Computed values

Σ5 (110)/(7-10)[001] asymmetric tilt grain boundary in bcc Nb | r²SCAN (remark: not checked against measurements) | ideal work of cleavage of the bulk crystal on the GB planes 4.70 J/m²
asymmetric Σ3 [1-10] tilt boundary joining the (774) and (558) planes of two body-centred cubic tantalum grains | r²SCAN (remark: not checked against measurements) | ideal work of cleavage of the bulk crystal on the GB planes 5.84 J/m²
the Σ3 (55-7)/(-1-13)[1-10] asymmetric tilt grain boundary in diamond-cubic Si | r²SCAN (remark: not checked against measurements) | ideal work of cleavage of the bulk crystal on the GB planes 3.29 J/m²
the Σ67 (337)[1-10] symmetric tilt grain boundary in fcc Ag | r²SCAN (remark: not checked against measurements) | ideal work of cleavage of the bulk crystal on the GB planes 2.10 J/m²